Simulation summary

| Crystal | Space group | System | Method | Remark | Result |
|---|---|---|---|---|---|
| MoSi2 (molybdenum disilicide) | - | surface step with line direction [1-11] on the (110) plane, C11b structure, unreconstructed, one layer high, from the vicinal (4 3 -1) surface with terraces 13.7 Å wide, third lowest-energy edge termination in PBEsol at midway chemical potentials, whose least coordinated atom is Mo with 5 neighbours, with 1 fewer Si atom per period than the crystal and its terraces would have, mean over the Si atoms with 8 neighbours within 3.13 Å | GGA-PBEsol | - | outward displacement from the bulk site (normal to the vicinal surface) -0.03 Å; mean change in its bond lengths from the bulk -0.1 % |
| beta-Ga2O3 | C2/m | Ca on Ga's site, octahedral Ga site, charge -1 | r²SCAN | - | displacement of Ca from the lattice site 0.10 Å |
| gas-phase dissociative ionization e⁻ + CoCp(CO)(N2) → CoCp(N2) + CO⁺ + 2 e⁻ | - | - | r2SCAN-D4//ωB97X-D3(BJ) | not checked against measurements; a ground state's spin is unsure | thermochemical threshold energy at 0 K 15.61 eV |
| amorphous Si2N2O terminated with 1.7 NH2, 3.4 OH and 3.4 NH groups per nm² | - | etch step (*NH)(*O)SiF2 + HF(g) → (*O)SiF3···*NH2 (HF adding across the Si-N back bond; once the site has reacted with 1 HF), at the Si that starts bonded to F at 1.58, F at 1.60, O at 1.62 and N at 1.68 Å, 1.18 nm² cell | r2SCAN+rVV10 | one patch of a glass that a learned potential made; one site of one small amorphous model; the surface is metastable, as it has a lower form | highest occupied level of the slab (before the step, relative to vacuum) -5.50 eV; lowest unoccupied level of the slab (before the step, relative to vacuum) -1.10 eV; change in the cell's outward dipole (at the transition state, from the surface before the step) -0.52 e Å; Hirshfeld charge of the reacting Si atom (at the transition state) 0.50 e |
| fluorosilicate glass (SiOF) with 7% F (modelled as Si36F8O68) | - | reaction Si-F + HCl → Si-Cl + HF of one molecule with one Si-F bond, at one 1.58 Å bond picked as typical, with the attacked Si bonded to F at 1.58, O at 1.60, O at 1.60 and O at 1.63 Å, and the leaving F to 1 Si | r2SCAN+rVV10 | this method missed its lab check on reaction energies; the glass is a bond-switching model | free energy of reaction (each gas at 1 bar, with the by-product removed to the gas, 25 °C) 0.66 eV; free energy of reaction (each gas at 1 bar, with the by-product removed to the gas, 400 °C) 0.66 eV; free energy of reaction (each gas at 1 bar, with the by-product removed to the gas, 900 °C) 0.67 eV |
| pseudomorphic Co film on Pt(100) | - | - | rev-vdW-DF2 | the same calculation in r2SCAN+rVV10 missed its lab check on wetting | energy per atom to add monolayer 1 from the unstrained bulk metal (negative if it wets) 0.25 eV; energy per atom to add monolayer 2 from the unstrained bulk metal 0.05 eV; energy per atom to add monolayer 3 from the unstrained bulk metal 0.15 eV; change in surface energy from the first monolayer, against the bulk metal 0.52 J/m²; binding energy per atom of the first monolayer against free atoms (positive if bound) 4.92 eV; energy per atom to bury the first monolayer under the substrate's top layer -0.60 eV |
| β-silicon nitride | No. 176 | Vac_N-B_Si associate, charge 0, on the N site with 3 Si at 1.73 Å, atom: Si with 3 N at 1.75 to 1.76 Å, 1.6 Å from the defect | r2SCAN ΔSCF | such values missed their lab check; the frozen core may make Si's shifts 10 to 20% too large | core-level Si 2p binding-energy shift (relative to the perfect crystal) -0.38 eV; initial-state part of the Si 2p shift (relative to the perfect crystal) 0.11 eV; final-state (screening) part of the Si 2p shift (relative to the perfect crystal) -0.49 eV |
| amorphous-phase InGaZnO4 | - | Ga atom (bonded to 4 O; 3.47 Å from the defect) at an O vacancy holding two H (charge 0; as two H on metals; the missing O was bonded to 3 In and 1 Ga; nearest metals Ga at 1.7 Å, In at 2.1 Å, In at 2.3 Å, In at 2.6 Å and Zn at 3.4 Å) | r²SCAN | such values missed their lab check; a learned potential made the glass | quadrupole coupling C_Q of ⁷¹Ga 25.6 MHz; field-gradient asymmetry η 0.57 |